Computed values

## Fe replacing In near the interface of an amorphous HfO2 layer on amorphous In2O3, 3.0 angstroms inside the In2O3 (amorphous) from interface 1
TASK results
remark: one site in one model; shallow levels aren't counted; includes a wider rearrangement of the stack
energetically favored charge state with the Fermi level at the top of the valence band of amorphous In2O3: 3 e
q at E_F = E_CBM of amorphous In2O3: 0.00 e